r²SCAN+U run on rhombohedral Sr6YCr(BO3)6 in R-3, rhombohedral, neutral missing B atom, B-rich chemical potentials finished: total moment difference (final − initial) = -1 μB
r2SCAN meta-GGA run on columbite-type calcium metaniobate, neutral missing Ca atom, Ca-rich chemical potentials finished: total moment difference (final − initial) = 0.0 μB